formula & space group & system & functional & remark & result \\
\hline
Co$_2$PtAl$_3$ & #156 & - & EAM (force field) & doubtful: it relaxed to a cell whose proportions differ from the given one's by over 8% & lowest optical phonon at the zone centre (negative if imaginary) 56.00 cm⁻¹ \\
Cd$_3$Zn$_3$S$_2$Se$_4$ & #156 & - & SevenNet-0 (machine-learned potential) & - & lowest optical phonon at the zone centre (negative if imaginary) 22.85 cm⁻¹ \\
Cs$_2$PdO$_2$ & #71 & - & GGA-PBEsol & - & lowest optical phonon at the zone centre (negative if imaginary) 52.04 cm⁻¹ \\
Nb$_3$CAs & #63 & - & PET-OMAD-S (machine-learned potential) & - & lowest optical phonon at the zone centre (negative if imaginary) 89.52 cm⁻¹ \\
C$_8$O$_4$Te$_2$ & #58 & +3% biaxial strain in (001), no Poisson relaxation & r2SCAN+D3(BJ) & - & lowest optical phonon at the zone centre (negative if imaginary) 21.32 cm⁻¹ \\
Ge7Si & P-4m2 & +2% uniaxial strain along [100], other dimensions held & Tersoff (force field) & - & lowest optical phonon at the zone centre (negative if imaginary) 98.71 cm⁻¹ \\
SmIrAl$_6$ & #123 & - & SevenNet-0 (machine-learned potential) & not the ground state & lowest optical phonon at the zone centre (negative if imaginary) 40.55 cm⁻¹ \\
NaGaW2O8 & P-3m1 & - & GGA-PBEsol & - & lowest optical phonon at the zone centre (negative if imaginary) 37.70 cm⁻¹; mean electronic relative permittivity 3.254; onset of strong absorption (10 per μm) 4.763 eV; reflectance at 589 nm 11.97 %; refractive index at 589 nm 2.058; extinction coefficient at 589 nm 0.000 \\
Pd$_3$Au$_2$In$_2$ & #12 & - & PET-OMat-S (machine-learned potential) & - & lowest optical phonon at the zone centre (negative if imaginary) 56.59 cm⁻¹ \\
BaMg$_3$Ge$_8$O$_{20}$ & #6 & - & rigid-ion Morse (force field) & - & lowest optical phonon at the zone centre (negative if imaginary) -70.65 cm⁻¹ \\
FePtPd$_3$Mn$_3$ & #25 & - & SevenNet-0 (machine-learned potential) & not the ground state & lowest optical phonon at the zone centre (negative if imaginary) 56.29 cm⁻¹ \\
C$_{24}$H$_{12}$ (coronene) & #14 & under 3 GPa & rVV10 & - & lowest optical phonon at the zone centre (negative if imaginary) 56.05 cm⁻¹ \\
C$_8$H$_8$Fe$_2$N$_8$O$_4$S$_2$ & #2 & - & r2SCAN+D3(BJ) & doubtful: a label or description may not fit the structure that was computed & lowest optical phonon at the zone centre (negative if imaginary) 26.18 cm⁻¹ \\
PbSnMgSe$_3$ & #44 & - & SevenNet-0 (machine-learned potential) & - & lowest optical phonon at the zone centre (negative if imaginary) 24.08 cm⁻¹ \\
Y$_2$Pd$_6$In & #164 & - & HSE06 & - & lowest optical phonon at the zone centre (negative if imaginary) 70.28 cm⁻¹ \\
YMoN$_3$ & #40 & - & PET-OMAD-S (machine-learned potential) & - & lowest optical phonon at the zone centre (negative if imaginary) 77.53 cm⁻¹ \\